Calculated properties

InAs (F-43m) with Te on 6.25% of the As sites (1.1×10²¹ cm⁻³), periodic array of neutral dopants, at the undoped r2SCAN+rVV10 lattice, no spin-orbit coupling by HSE06 on r²SCAN geometries (remark: not checked against measurements; the sampled k-points may miss some valleys) → E$_{F}$ − E$_{CBM}$ of the pure host at equal electron concentration with a homogeneous compensating background charge 1.519 eV
R3m InGaZnO$_{4}$ with 25% of the Zn atoms replaced by Lu (3.1×10²¹ cm⁻³), Ga and Zn ordered into separate layers, periodic impurities in the neutral charge state, lattice vectors from r2SCAN before doping, SOC off by TASK on r²SCAN geometries (remark: not checked against measurements) → ε$_{F}$ − ε$_{c}$ for rigid undoped-host bands at matched electron concentration 1.899 eV, D(E$_{F}$) for rigid bands of the pure host at matched electron density 3.3e+21 per eV per cm³
R3m InGaZnO$_{4}$ with 11.1% of the In atoms replaced by Sn (1.4×10²¹ cm⁻³), Ga and Zn ordered into separate layers, periodic impurities in the neutral charge state, lattice vectors from r2SCAN before doping, SOC off by TASK on r²SCAN geometries (remark: not checked against measurements) → electron Fermi energy referenced to the conduction band edge 1.240 eV
3C-SiC (F-43m) with Sb on 3.7% of the Si sites (1.8×10²¹ cm⁻³), periodic array of neutral dopants, at the undoped r2SCAN lattice, no spin-orbit coupling by r2SCAN meta-GGA (remark: not checked against measurements) → ε$_{F}$ − ε$_{c}$ for rigid undoped-host bands at matched electron concentration 0.711 eV, D(E$_{F}$) for rigid bands of the pure host at matched electron density 4.3e+21 per eV per cm³
SiGe (F-43m) with P on 3.12% of the Ge sites (7.3×10²⁰ cm⁻³), ordered alloy, periodic array of neutral dopants, at the undoped r2SCAN lattice, no spin-orbit coupling by LAK on r²SCAN geometries (remark: not checked against measurements) → ε$_{F}$ − ε$_{c}$ for rigid undoped-host bands at matched electron concentration 0.226 eV, D(E$_{F}$) for rigid bands of the pure host at matched electron density 5.1e+21 per eV per cm³
4H-SiC (P63mc) with P on 6.25% of the Si sites (3.0×10²¹ cm⁻³), periodic array of neutral dopants, site beside 4 C (quasi-cubic), at the undoped r2SCAN lattice, site symmetry 3m, no spin-orbit coupling by LAK on r²SCAN geometries (remark: not checked against measurements; another form is close in energy, and other methods may prefer it; the Fermi level is uncertain) → electron Fermi energy referenced to the conduction band edge 0.394 eV
In-substituted ZnO (P63mc, Zn-site dopant fraction 6.25%, dopant concentration 2.6×10²¹ cm⁻³), non-SOC calculation, ordered array of neutral impurities, host at its undoped r2SCAN lattice constants by LAK on r²SCAN geometries (remark: not checked against measurements) → ε$_{F}$ − ε$_{c}$ for rigid undoped-host bands at matched electron concentration 1.737 eV, D(E$_{F}$) for rigid bands of the pure host at matched electron density 3.3e+21 per eV per cm³
O-doped GaN (P63mc, 2.08% of N sites substituted, 9.2×10²⁰ cm⁻³), non-SOC calculation, ordered array of neutral impurities, host at its undoped r2SCAN lattice constants by HSE06 on r²SCAN geometries (remark: not checked against measurements) → electron Fermi energy referenced to the conduction band edge 1.142 eV
H-substituted ZnO (P63mc, O-site dopant fraction 2.78%, dopant concentration 1.2×10²¹ cm⁻³), regular array of uncharged dopant atoms, r2SCAN-optimized cell of the undoped host, site point group 3m, spin-orbit effects omitted by TASK on r²SCAN geometries (remark: not checked against measurements; another form is close in energy, and other methods may prefer it) → electron Fermi energy referenced to the conduction band edge 0.924 eV
InAs (F-43m) with Te on 3.12% of the As sites (5.6×10²⁰ cm⁻³), periodic array of neutral dopants, at the undoped r2SCAN+rVV10 lattice, no spin-orbit coupling by HSE06 on r²SCAN geometries (remark: not checked against measurements; the sampled k-points may miss some valleys) → E$_{F}$ − E$_{CBM}$ of the pure host at equal electron concentration with a homogeneous compensating background charge 1.378 eV
rhenium-doped 2H-MoSe$_{2}$ (P63/mmc) at a doping level of 3.2×10²⁰ atoms/cm³ (2% Mo-site substitution), layered bulk, neutral dopants in a periodic supercell, undoped r2SCAN+rVV10 lattice parameters, without SOC by LAK on r²SCAN+rVV10 geometries (remark: not checked against measurements) → ε$_{F}$ − ε$_{c}$ for rigid undoped-host bands at matched electron concentration 0.082 eV, D(E$_{F}$) for rigid bands of the pure host at matched electron density 6.1e+21 per eV per cm³
P-doped 3C-SiC (F-43m) with 3.12% of the Si sites substituted (1.5×10²¹ cm⁻³), non-SOC calculation, ordered array of neutral impurities, host at its undoped r2SCAN lattice constants by TASK on r²SCAN geometries (remark: not checked against measurements) → ε$_{F}$ − ε$_{c}$ for rigid undoped-host bands at matched electron concentration 0.688 eV, D(E$_{F}$) for rigid bands of the pure host at matched electron density 3.7e+21 per eV per cm³
Ge-doped ZnO (P63mc, 2.08% of Zn sites substituted, 8.8×10²⁰ cm⁻³), non-SOC calculation, ordered array of neutral impurities, host at its undoped r2SCAN lattice constants by TASK on r²SCAN geometries (remark: not checked against measurements; the Fermi level is uncertain) → electron Fermi energy referenced to the conduction band edge 1.412 eV
R3m-structured InGaZnO$_{4}$ with 4.9×10²⁰ Sn atoms per cubic centimeter in place of 4% of its In atoms, Ga and Zn ordered into separate layers, periodic impurities in the neutral charge state, lattice vectors from r2SCAN before doping, SOC off by r2SCAN meta-GGA (remark: not checked against measurements) → ε$_{F}$ − ε$_{c}$ for rigid undoped-host bands at matched electron concentration 0.788 eV, D(E$_{F}$) for rigid bands of the pure host at matched electron density 1.1e+21 per eV per cm³
Bi-doped 3C-SiC (F-43m, 4.5×10²⁰ cm⁻³, 0.926% of C sites substituted), non-SOC calculation, ordered array of neutral impurities, host at its undoped r2SCAN lattice constants by TASK on r²SCAN geometries (remark: not checked against measurements) → ε$_{F}$ − ε$_{c}$ for rigid undoped-host bands at matched electron concentration 0.324 eV, D(E$_{F}$) for rigid bands of the pure host at matched electron density 2.2e+21 per eV per cm³
C2/m β-Ga$_{2}$O$_{3}$ with 1.67% Hf substitution on the Ga sublattice (6.3×10²⁰ dopants/cm³), periodic neutral impurity centers, 6 O in the first coordination shell, pristine r2SCAN lattice vectors, non-SOC calculation by r2SCAN meta-GGA (remark: not checked against measurements) → E$_{F}$ − E$_{CBM}$ of the pure host at equal electron concentration with a homogeneous compensating background charge 0.840 eV